Calculated properties

Formula  Space group  System  Theory  Result
AgTlP₂S₆  P-31c, trigonal  -  r²SCAN+rVV10  density 4.30 g/cm³; energy relative to competing phases 41 meV per atom; cohesive energy 3.39 eV per atom
CoCrMoO6  P42nm  -  r²SCAN+rVV10  enthalpy of formation -1.98 eV per atom
Fe₂MnO₂F₄  Pnnm, orthorhombic  -  r²SCAN+U  enthalpy of formation -2.39 eV per atom
Tl₃SbSe₃  R3m, rhombohedral  -  r²SCAN+rVV10  enthalpy of formation -0.36 eV per atom
RbKO  Pnma  gap: HSE06, wavelength: 589, thickness: 500  an independent-particle absorption spectrum (r²SCAN+rVV10, shifted to HSE06's gap)  calculated absorption onset relative to the band gap 0.33 eV; spread in the absorption edge across light polarizations 0.15 eV; α(589 nm) 0.00 per μm; theoretical maximum solar cell efficiency for a film 500 nm thick 0.0 %; refractive index at 589 nm 1.82; Δn at 589 nm 0.032
ReCuO₄  Cc, monoclinic  -  r2SCAN  cell volume per atom 16.9 Å3/atom
Cu₄B₁₂S₇  F4₁32, cubic  -  r²SCANh  calculated VBM–CBM gap 1.22 eV
USr₂F₈  I4/mmm, tetragonal  -  r²SCAN+U  density 4.92 g/cm³; energy relative to competing phases 57 meV per atom